Relaxed structures from a DFT study of Zr on Si's site near the interface of orthorhombic Hf0.5Zr0.5O2(100) on amorphous SiO2

They can include metastable forms and reference structures, such as a clean host or a free molecule. Learned potentials proposed many of the starting structures, and made any amorphous part.

A periodic cell (Hf25O174Si36Zr26), relaxed in r2SCAN:
261
Lattice="11.3069 0 0 0.0483 11.343 0 0 0 25.8547" pbc="T T T"
O 9.683 7.971 0.003
O 11.179 10.258 0.048
O 2.864 6.002 0.116
O 6.728 1.054 0.16
O 4.936 7.655 0.228
O 9.304 1.852 0.263
O 0.35 6.771 0.288
O 7.262 8.83 0.264
O 4.874 4.1 0.388
O 2.44 10.916 0.361
Zr 9.119 4.098 0.933
Zr 2.421 1.826 0.951
Hf 1.098 4.973 0.954
Hf 3.553 9.301 1.064
Zr 11.296 8.583 1.187
Hf 5.909 2.763 1.348
Zr 4.636 5.832 1.264
Zr 6.837 10.685 1.277
Hf 10.463 0.593 1.437
Hf 8.23 7.377 1.393
O 8.8 10.721 1.745
O 4.256 1.573 1.774
O 10.924 3.667 1.819
O 6.591 6.174 1.837
O 1.866 8.428 1.875
O 7.692 3.298 2.413
O 2.031 3.385 2.447
O 5.329 10.064 2.411
O 0.942 1.064 2.461
O 3.193 5.563 2.624
O 8.899 5.588 2.573
O 9.915 7.904 2.554
O 6.486 1.004 2.746
O 4.166 7.899 2.659
O 11.04 10.214 2.695
O 0.702 6.112 2.915
O 5.291 4.011 2.992
O 7.494 8.646 2.971
O 3.018 10.701 3.012
O 9.792 1.606 3.103
Zr 4.603 0.487 3.622
Zr 0.271 2.83 3.615
Zr 7.066 5.095 3.635
Zr 2.433 7.312 3.616
Zr 9.277 9.673 3.725
Hf 7.957 1.795 4.014
Hf 3.437 4.062 4.001
Hf 10.313 6.282 4.007
Hf 5.659 8.571 3.961
Hf 1.266 10.865 3.984
O 3.509 1.972 4.45
O 10.349 4.225 4.506
O 5.83 6.512 4.452
O 1.26 8.777 4.499
O 8.108 11.081 4.527
O 0.521 1.262 5.035
O 7.309 3.536 5.04
O 5.08 10.319 5.041
O 2.772 5.791 5.101
O 9.589 8.072 5.055
O 1.692 3.536 5.228
O 8.483 5.809 5.21
O 6.207 1.271 5.339
O 3.952 8.062 5.265
O 10.731 10.363 5.291
O 9.189 1.994 5.748
O 4.7 4.23 5.702
O 0.208 6.509 5.702
O 6.983 8.793 5.672
O 2.498 11.062 5.704
Zr 2.329 1.783 6.289
Zr 9.125 4.063 6.291
Zr 4.603 6.322 6.275
Zr 0.092 8.613 6.279
Zr 6.881 10.868 6.296
Hf 10.38 0.619 6.624
Hf 1.384 5.117 6.643
Hf 8.151 7.406 6.584
Hf 3.673 9.663 6.619
Hf 5.871 2.858 6.651
O 6.462 6.218 7.088
O 4.165 1.706 7.174
O 10.966 3.973 7.161
O 1.936 8.557 7.154
O 8.703 10.815 7.186
O 0.847 1.112 7.606
O 9.918 7.937 7.644
O 7.639 3.413 7.685
O 3.163 5.641 7.673
O 5.439 10.204 7.685
O 8.823 5.673 7.844
O 2.004 3.388 7.926
O 4.299 7.957 7.862
O 11.056 10.201 7.876
O 6.54 1.141 8.001
O 0.775 6.273 8.335
O 7.546 8.536 8.319
O 9.775 1.778 8.413
O 5.268 3.957 8.401
O 3.084 10.802 8.351
Zr 6.993 5.189 8.901
Zr 2.522 7.406 8.875
Zr 9.243 9.719 8.921
Zr 4.763 0.604 8.979
Zr 0.184 2.898 8.954
Hf 10.245 6.426 9.199
Hf 1.25 10.847 9.161
Hf 3.466 4.022 9.316
Hf 5.747 8.66 9.279
Hf 7.945 1.92 9.357
O 5.726 6.573 9.67
O 1.337 8.801 9.772
O 3.517 1.968 9.862
O 10.378 4.397 9.867
O 8.349 11.28 9.975
O 0.601 1.221 10.119
O 2.762 5.786 10.242
O 9.662 8.146 10.242
O 7.361 3.683 10.34
O 5.075 10.38 10.309
O 8.448 5.978 10.406
O 10.781 10.352 10.436
O 3.894 8.112 10.525
O 1.628 3.535 10.616
O 6.188 1.411 10.675
O 7.082 8.966 10.898
O 0.161 6.652 11.027
O 4.641 4.198 11.098
O 2.392 10.964 11.058
O 9.203 2.21 11.156
Zr 2.24 1.645 11.474
Zr 9.003 4.262 11.514
Zr 4.508 6.303 11.451
Zr 0.221 8.713 11.547
Hf 10.085 0.448 11.684
Zr 6.837 11.005 11.723
Hf 1.254 5.255 11.847
Hf 8.263 7.567 11.818
Hf 3.62 9.588 12
O 6.432 6.39 12.133
Hf 5.747 2.87 12.348
O 10.895 4.02 12.504
O 0.363 1.504 12.621
O 1.917 8.684 12.632
O 8.559 11.138 12.618
O 3.819 1.362 12.713
O 3.011 5.841 12.824
O 9.877 8.271 12.859
O 5.293 10.346 12.943
O 8.782 5.798 13.013
O 10.998 10.405 13.048
O 4.654 7.776 13.101
O 7.394 3.809 13.231
O 6.124 1.139 13.315
O 1.926 3.333 13.288
Si 0.314 2.904 13.402
Si 6.129 7.273 13.536
O 7.313 8.32 13.497
O 0.809 6.001 13.725
Si 4.627 0.331 13.808
O 4.574 3.607 13.786
O 3.227 10.605 13.944
Si 7.778 5.152 14.148
Si 10.215 9.359 14.05
Si 2.289 6.185 14.317
Si 3.137 3.566 14.476
O 6.475 6.067 14.6
O 11.023 2.731 14.835
O 0.127 8.772 14.914
Zr 2.011 9.293 14.969
O 2.745 7.496 15.101
O 9.045 9.664 15.127
O 2.751 4.925 15.234
O 4.734 0.663 15.447
O 2.845 2.347 15.497
O 8.633 4.965 15.507
O 0.273 0.327 15.965
Si 11.036 1.832 16.174
Si 4.086 1.809 16.4
O 9.384 7.377 16.432
O 9.483 1.691 16.566
O 5.041 3.126 16.603
Si 9.094 8.973 16.612
Si 9.341 5.789 16.727
O 1.73 9.786 16.893
O 10.764 5.076 17.044
Si 0.384 10.592 17.229
O 0.554 2.711 17.25
O 7.666 9.164 17.409
O 10.315 9.715 17.399
O 7.475 3.026 17.465
Si 6.006 3.539 17.833
O 3.611 1.397 17.909
Si 8.746 2.173 17.913
Si 11.099 3.868 18.091
O 8.584 5.561 18.122
O 6.045 5.121 18.206
O 0.386 0.213 18.545
O 8.304 0.853 18.709
O 9.784 3.127 18.724
Si 7 8.908 18.887
Si 7.295 5.799 19.028
O 5.516 2.698 19.121
O 5.394 9.061 19.196
O 0.714 4.384 19.285
O 7.249 7.374 19.281
Si 4.181 1.829 19.386
O 1.301 6.947 19.671
O 0.684 9.471 19.916
O 7.722 9.929 19.908
Si 0.212 10.995 20.045
Si 8.476 11.338 20.064
O 4.607 0.501 20.174
Si 1.178 5.479 20.346
O 3.247 2.669 20.433
O 7.46 5.069 20.456
O 3.089 8.724 20.536
O 9.987 11.046 20.481
Si 1.536 8.288 20.552
Si 4.694 8.801 20.656
O 2.632 5.133 20.928
O 0.976 0.492 21.139
O 7.808 0.895 21.224
O 5.066 4.372 21.225
Si 3.549 3.929 21.446
O 5.238 7.447 21.363
O 0.172 5.563 21.619
Si 6.568 4.62 21.723
O 5.104 9.943 21.741
Si 4.645 0.153 21.76
O 0.911 8.034 22.035
O 7.197 3.261 22.303
O 3.217 0.352 22.424
Si 7.163 1.666 22.447
Si 1.656 0.657 22.579
O 5.657 1.102 22.593
Si 0.405 6.674 22.785
O 6.499 5.761 22.872
Si 5.481 7.023 22.908
O 3.352 3.703 23.046
O 1.389 2.139 23.171
O 4.092 6.7 23.649
O 10.367 6.756 23.669
O 1.158 10.924 23.673
O 8.055 1.362 23.771
O 1.605 6.298 23.784
O 6.192 8.218 23.762
Si 2.507 2.856 24.142
Si 2.814 6.968 24.64
O 3.315 1.736 24.964
O 2.657 8.491 25.16
Si 7.923 1.882 25.272
Si 10.188 6.428 25.26
Si 5.882 8.677 25.26
Si 1.121 11.092 25.263
O 1.869 3.579 25.501
O 10.692 4.786 25.518
O 7.44 3.388 25.626
O 5.212 10.105 25.639
O 0.585 1.219 25.791
O 8.641 5.88 25.81

A periodic cell (Hf25O174Si36Zr26, charge -1, net moment 1 μB), relaxed in r2SCAN:
261
Lattice="11.3069 0 0 0.0483 11.343 0 0 0 25.8547" pbc="T T T"
O 9.687 7.981 0.012
O 11.187 10.26 0.044
O 2.869 6.01 0.12
O 6.731 1.059 0.156
O 4.94 7.655 0.228
O 9.309 1.859 0.261
O 0.357 6.784 0.289
O 7.265 8.838 0.262
O 4.878 4.11 0.386
O 2.445 10.926 0.367
Zr 9.12 4.111 0.941
Zr 2.419 1.838 0.96
Hf 1.1 4.985 0.971
Hf 3.559 9.318 1.089
Zr 11.3 8.593 1.199
Zr 4.64 5.838 1.277
Zr 6.843 10.694 1.287
Hf 10.466 0.602 1.444
Hf 5.908 2.772 1.353
Hf 8.231 7.385 1.402
O 8.805 10.732 1.741
O 4.256 1.58 1.769
O 10.927 3.671 1.815
O 6.596 6.18 1.836
O 1.871 8.433 1.875
O 7.694 3.305 2.414
O 2.032 3.397 2.441
O 5.33 10.07 2.414
O 0.948 1.073 2.461
O 3.191 5.571 2.629
O 8.906 5.596 2.566
O 9.918 7.913 2.561
O 6.486 1.014 2.741
O 4.169 7.904 2.658
O 11.042 10.226 2.692
O 0.7 6.116 2.912
O 5.289 4.021 2.986
O 7.494 8.659 2.967
O 3.021 10.701 3.007
O 9.793 1.613 3.101
Zr 4.607 0.494 3.632
Zr 0.271 2.839 3.623
Zr 7.069 5.104 3.643
Zr 2.438 7.321 3.631
Zr 9.279 9.682 3.735
Hf 7.956 1.802 4.021
Hf 3.437 4.068 4.009
Hf 10.314 6.289 4.017
Hf 5.661 8.576 3.972
Hf 1.268 10.871 3.99
O 3.502 1.98 4.439
O 5.827 6.521 4.449
O 10.345 4.232 4.5
O 1.254 8.786 4.492
O 8.1 11.091 4.519
O 0.522 1.271 5.037
O 7.306 3.544 5.046
O 5.079 10.326 5.044
O 2.771 5.798 5.107
O 9.589 8.081 5.06
O 1.688 3.548 5.218
O 8.484 5.822 5.202
O 6.202 1.281 5.328
O 3.943 8.073 5.255
O 10.731 10.376 5.284
O 9.189 1.994 5.745
O 4.702 4.23 5.698
O 0.213 6.513 5.699
O 6.984 8.795 5.671
O 2.503 11.067 5.699
Zr 2.324 1.791 6.292
Zr 9.118 4.069 6.296
Zr 4.6 6.327 6.281
Zr 0.086 8.622 6.284
Zr 6.877 10.875 6.302
Hf 10.376 0.621 6.632
Hf 8.144 7.405 6.594
Hf 3.666 9.663 6.624
Hf 5.867 2.858 6.658
Hf 1.38 5.117 6.65
O 6.467 6.211 7.087
O 1.937 8.551 7.146
O 4.171 1.704 7.166
O 10.97 3.966 7.154
O 8.713 10.809 7.173
O 0.849 1.104 7.615
O 9.916 7.932 7.648
O 7.64 3.406 7.699
O 3.165 5.629 7.684
O 5.435 10.199 7.689
O 8.834 5.663 7.84
O 2.007 3.384 7.921
O 4.306 7.954 7.859
O 11.059 10.195 7.876
O 6.549 1.131 7.99
O 0.77 6.274 8.333
O 7.539 8.542 8.319
O 3.076 10.803 8.348
O 9.768 1.774 8.41
O 5.261 3.96 8.398
Zr 0.178 2.895 8.95
Zr 6.989 5.187 8.899
Zr 2.52 7.404 8.867
Zr 9.232 9.721 8.917
Zr 4.756 0.606 8.968
Hf 10.239 6.427 9.2
Hf 1.244 10.849 9.164
Hf 3.46 4.024 9.314
Hf 5.739 8.664 9.279
Hf 7.939 1.925 9.36
O 5.72 6.577 9.675
O 1.331 8.801 9.773
O 3.507 1.967 9.854
O 10.366 4.394 9.863
O 8.333 11.281 9.967
O 0.583 1.22 10.135
O 9.662 8.149 10.248
O 2.757 5.79 10.251
O 5.07 10.382 10.316
O 7.338 3.683 10.373
O 8.447 5.985 10.408
O 10.773 10.354 10.44
O 3.892 8.119 10.53
O 1.622 3.543 10.615
O 6.185 1.415 10.674
O 7.08 8.967 10.901
O 0.16 6.654 11.031
O 4.636 4.202 11.096
O 2.39 10.965 11.057
O 9.206 2.212 11.151
Zr 4.509 6.309 11.444
Zr 2.238 1.652 11.468
Zr 9.002 4.267 11.511
Zr 0.222 8.713 11.538
Hf 10.1 0.46 11.683
Zr 6.843 11.009 11.714
Hf 1.261 5.259 11.841
Hf 8.265 7.571 11.815
Hf 3.627 9.6 11.992
O 6.434 6.388 12.139
Hf 5.768 2.884 12.321
O 10.897 4.029 12.506
O 0.363 1.514 12.641
O 1.918 8.695 12.643
O 8.567 11.143 12.611
O 3.816 1.367 12.713
O 3.013 5.851 12.826
O 9.874 8.287 12.86
O 5.298 10.356 12.943
O 8.789 5.813 13.019
O 4.657 7.784 13.105
O 11.009 10.42 13.057
O 7.404 3.816 13.243
O 6.128 1.154 13.307
O 1.933 3.349 13.285
Si 0.322 2.921 13.403
Si 6.131 7.278 13.536
O 7.315 8.325 13.502
O 0.812 6.004 13.732
Si 4.636 0.346 13.799
O 4.588 3.612 13.776
Si 10.214 9.375 14.045
O 3.237 10.614 13.953
Si 7.784 5.164 14.147
Si 2.294 6.19 14.315
Si 3.152 3.577 14.46
O 6.48 6.076 14.607
O 11.042 2.766 14.847
O 0.116 8.783 14.922
Zr 2.008 9.295 14.939
O 2.743 7.501 15.107
O 9.044 9.682 15.129
O 2.768 4.933 15.231
O 4.748 0.681 15.444
O 2.853 2.363 15.491
O 8.637 4.982 15.513
O 0.275 0.35 15.965
Si 11.044 1.855 16.173
Si 4.095 1.826 16.389
O 9.389 7.395 16.444
O 9.488 1.717 16.563
O 5.045 3.148 16.601
Si 9.102 8.992 16.61
Si 9.345 5.805 16.729
O 1.737 9.799 16.874
O 10.768 5.091 17.054
Si 0.396 10.605 17.218
O 0.556 2.724 17.265
O 7.674 9.181 17.414
O 10.321 9.737 17.399
O 7.478 3.052 17.461
Si 6.008 3.565 17.827
O 3.624 1.416 17.904
Si 8.745 2.193 17.907
Si 11.097 3.882 18.099
O 8.59 5.579 18.127
O 6.05 5.146 18.204
O 0.408 0.22 18.542
O 8.294 0.872 18.699
O 9.78 3.141 18.73
Si 7.003 8.925 18.888
Si 7.3 5.818 19.03
O 5.522 2.726 19.119
O 5.394 9.067 19.193
O 0.707 4.394 19.299
O 7.26 7.394 19.29
Si 4.192 1.849 19.378
O 1.297 6.956 19.677
O 0.681 9.479 19.922
O 7.707 9.956 19.911
Si 0.216 11.005 20.039
Si 8.425 0.019 20.055
O 4.627 0.523 20.166
O 3.254 2.683 20.427
Si 1.176 5.489 20.356
O 7.459 5.084 20.456
O 3.089 8.732 20.529
O 9.985 11.059 20.457
Si 1.535 8.297 20.556
Si 4.693 8.81 20.654
O 2.633 5.144 20.93
O 0.965 0.501 21.145
O 7.823 0.926 21.219
O 5.065 4.388 21.229
Si 3.55 3.939 21.449
O 5.239 7.46 21.365
O 0.174 5.575 21.63
Si 6.568 4.637 21.726
O 5.098 9.958 21.733
Si 4.65 0.17 21.752
O 0.914 8.044 22.039
O 7.195 3.278 22.305
O 3.217 0.381 22.401
Si 7.171 1.682 22.45
Si 1.656 0.672 22.581
O 5.667 1.109 22.589
Si 0.41 6.687 22.798
O 6.503 5.781 22.871
Si 5.48 7.039 22.914
O 3.351 3.708 23.045
O 1.385 2.155 23.167
O 4.092 6.706 23.648
O 10.371 6.772 23.675
O 1.175 10.934 23.676
O 8.062 1.378 23.771
O 1.614 6.311 23.787
O 6.187 8.238 23.763
Si 2.503 2.865 24.148
Si 2.821 6.981 24.653
O 3.31 1.74 24.959
O 2.667 8.505 25.161
Si 7.926 1.891 25.278
Si 10.192 6.44 25.27
Si 5.881 8.687 25.269
Si 1.129 11.099 25.269
O 1.87 3.591 25.502
O 10.695 4.8 25.523
O 7.442 3.397 25.626
O 5.211 10.113 25.646
O 0.587 1.226 25.789
O 8.642 5.891 25.806

A periodic cell (Hf25O174Si36Zr26), relaxed in HSE06:
261
Lattice="11.3069 0 0 0.0483 11.343 0 0 0 25.8547" pbc="T T T"
O 9.697 7.969 0.028
O 2.881 6.001 0.121
O 11.208 10.243 0.076
O 6.752 1.058 0.187
O 4.959 7.656 0.245
O 9.321 1.867 0.273
O 0.366 6.78 0.302
O 7.278 8.844 0.275
O 4.909 4.128 0.403
O 2.459 10.925 0.376
Zr 2.42 1.823 0.962
Zr 9.13 4.109 0.952
Hf 1.111 4.981 0.973
Hf 3.567 9.303 1.075
Zr 11.304 8.574 1.214
Zr 4.647 5.839 1.278
Zr 6.845 10.688 1.295
Hf 10.467 0.59 1.447
Hf 5.92 2.776 1.363
Hf 8.233 7.382 1.407
O 4.251 1.606 1.791
O 10.925 3.703 1.85
O 8.799 10.739 1.766
O 6.592 6.192 1.865
O 1.871 8.453 1.895
O 7.696 3.314 2.425
O 5.335 10.078 2.421
O 0.94 1.074 2.466
O 2.026 3.386 2.459
O 3.191 5.572 2.621
O 8.895 5.599 2.59
O 9.913 7.916 2.569
O 4.165 7.909 2.671
O 11.035 10.217 2.709
O 6.482 1.014 2.758
O 0.711 6.153 2.924
O 5.3 4.042 2.997
O 7.502 8.677 2.972
O 3.028 10.733 3.022
O 9.804 1.627 3.103
Zr 4.602 0.496 3.623
Zr 0.27 2.834 3.621
Zr 7.068 5.105 3.645
Zr 2.435 7.319 3.619
Zr 9.277 9.68 3.734
Hf 7.964 1.803 4.022
Hf 3.441 4.07 4.004
Hf 10.317 6.291 4.019
Hf 5.665 8.582 3.971
Hf 1.271 10.871 3.99
O 3.538 1.987 4.469
O 10.375 4.242 4.524
O 5.852 6.529 4.469
O 1.285 8.79 4.516
O 8.133 11.096 4.542
O 0.534 1.271 5.032
O 7.322 3.549 5.04
O 5.09 10.337 5.042
O 2.782 5.803 5.096
O 9.599 8.084 5.061
O 1.705 3.539 5.232
O 8.497 5.814 5.218
O 3.971 8.068 5.275
O 10.744 10.366 5.296
O 6.234 1.278 5.355
O 9.21 2.021 5.743
O 4.714 4.257 5.699
O 0.223 6.535 5.703
O 7.001 8.82 5.668
O 2.512 11.086 5.703
Zr 2.335 1.789 6.286
Zr 9.131 4.072 6.292
Zr 4.609 6.329 6.276
Zr 0.1 8.621 6.279
Zr 6.889 10.874 6.296
Hf 10.384 0.629 6.622
Hf 1.388 5.128 6.642
Hf 8.156 7.418 6.587
Hf 3.677 9.674 6.62
Hf 5.873 2.87 6.653
O 6.46 6.25 7.096
O 4.162 1.738 7.184
O 10.965 4.003 7.172
O 1.933 8.587 7.167
O 8.701 10.845 7.2
O 0.849 1.131 7.593
O 9.924 7.956 7.643
O 7.642 3.432 7.674
O 3.164 5.664 7.663
O 5.444 10.222 7.677
O 8.82 5.69 7.843
O 2.001 3.407 7.926
O 4.292 7.975 7.866
O 11.054 10.216 7.87
O 6.53 1.16 8.01
O 0.786 6.299 8.328
O 7.56 8.567 8.313
O 3.094 10.83 8.341
O 9.788 1.807 8.405
O 5.278 3.988 8.394
Zr 0.19 2.909 8.945
Zr 6.996 5.203 8.892
Zr 2.522 7.417 8.87
Zr 9.254 9.73 8.913
Zr 4.76 0.615 8.972
Hf 10.252 6.435 9.196
Hf 1.256 10.853 9.154
Hf 3.475 4.027 9.315
Hf 5.753 8.672 9.271
Hf 7.952 1.931 9.351
O 5.742 6.589 9.669
O 1.354 8.814 9.779
O 3.536 1.982 9.872
O 10.401 4.413 9.873
O 8.388 11.297 9.985
O 0.622 1.237 10.096
O 2.776 5.798 10.229
O 9.668 8.161 10.236
O 7.388 3.703 10.309
O 5.085 10.397 10.291
O 8.462 5.986 10.396
O 10.795 10.36 10.422
O 3.903 8.119 10.516
O 1.643 3.541 10.611
O 6.207 1.421 10.677
O 7.089 8.991 10.889
O 0.174 6.672 11.014
O 2.401 10.985 11.041
O 9.207 2.232 11.142
O 4.657 4.22 11.09
Zr 4.512 6.315 11.436
Zr 2.231 1.652 11.461
Zr 9.009 4.27 11.496
Zr 0.212 8.724 11.535
Hf 10.054 0.451 11.663
Zr 6.825 11.017 11.717
Hf 1.252 5.26 11.835
Hf 8.259 7.576 11.805
Hf 3.608 9.597 11.985
O 6.431 6.404 12.117
Hf 5.734 2.874 12.351
O 10.891 4.028 12.499
O 0.352 1.513 12.59
O 1.901 8.711 12.621
O 8.531 11.173 12.614
O 3.792 1.359 12.711
O 3.015 5.841 12.805
O 9.877 8.269 12.85
O 5.28 10.36 12.919
O 8.775 5.798 12.989
O 10.963 10.409 13.02
O 4.652 7.776 13.082
O 7.385 3.82 13.213
O 6.099 1.142 13.309
O 1.911 3.331 13.289
Si 0.301 2.901 13.389
Si 6.127 7.281 13.518
O 7.308 8.325 13.482
O 0.82 6.006 13.705
Si 4.61 0.334 13.798
O 4.554 3.6 13.778
O 3.228 10.593 13.94
Si 10.209 9.362 14.037
Si 7.772 5.163 14.126
Si 2.297 6.185 14.295
Si 3.123 3.565 14.471
O 6.469 6.074 14.577
O 11 2.712 14.816
O 0.133 8.799 14.892
Zr 2.015 9.285 14.954
O 2.745 7.495 15.08
O 9.045 9.659 15.122
O 2.748 4.93 15.219
O 4.715 0.668 15.436
O 2.835 2.357 15.501
O 8.624 4.992 15.488
O 0.256 0.343 15.976
Si 11.008 1.841 16.171
Si 4.078 1.813 16.394
O 9.385 7.388 16.437
O 9.458 1.7 16.569
O 5.032 3.127 16.593
Si 9.099 8.982 16.611
Si 9.324 5.802 16.719
O 1.731 9.798 16.862
O 10.741 5.087 17.048
O 0.52 2.727 17.243
Si 0.39 10.598 17.222
O 7.675 9.174 17.415
O 10.323 9.721 17.388
O 7.453 3.032 17.465
Si 5.987 3.552 17.823
O 3.612 1.4 17.903
Si 8.723 2.182 17.914
Si 11.07 3.88 18.091
O 8.555 5.572 18.105
O 6.026 5.133 18.191
O 0.412 0.2 18.55
O 8.286 0.872 18.725
O 9.757 3.14 18.72
Si 6.997 8.918 18.887
Si 7.272 5.809 19.016
O 5.492 2.725 19.114
O 5.391 9.064 19.198
O 0.676 4.387 19.294
O 7.239 7.383 19.275
Si 4.173 1.839 19.378
O 1.284 6.935 19.677
O 0.691 9.461 19.914
O 7.705 9.944 19.909
Si 0.217 10.981 20.044
Si 8.427 0 20.067
O 4.612 0.519 20.17
O 3.236 2.668 20.427
O 7.426 5.076 20.442
Si 1.16 5.471 20.354
O 3.087 8.694 20.525
O 9.987 11.025 20.45
Si 1.532 8.274 20.551
Si 4.686 8.801 20.655
O 2.618 5.119 20.918
O 0.955 0.467 21.164
O 7.849 0.893 21.251
O 5.047 4.363 21.258
Si 3.529 3.92 21.45
O 5.243 7.463 21.377
O 0.176 5.561 21.642
Si 6.556 4.622 21.721
O 5.069 9.952 21.734
Si 4.64 0.166 21.752
O 0.905 8.032 22.032
O 7.196 3.264 22.288
O 3.215 0.39 22.416
Si 7.173 1.67 22.451
Si 1.649 0.648 22.594
O 5.672 1.094 22.581
Si 0.412 6.68 22.798
O 6.504 5.769 22.865
Si 5.492 7.033 22.917
O 3.306 3.69 23.043
O 1.36 2.12 23.197
O 4.109 6.709 23.665
O 10.38 6.756 23.691
O 1.186 10.907 23.695
O 8.05 1.385 23.788
O 1.621 6.327 23.791
O 6.204 8.223 23.777
Si 2.479 2.848 24.155
Si 2.833 6.974 24.654
O 3.3 1.743 24.98
O 2.688 8.493 25.182
Si 7.936 1.892 25.292
Si 10.203 6.433 25.282
Si 5.898 8.681 25.275
Si 1.139 11.083 25.282
O 1.86 3.572 25.521
O 10.7 4.797 25.548
O 7.456 3.394 25.654
O 5.231 10.105 25.661
O 0.592 1.205 25.806
O 8.657 5.883 25.836
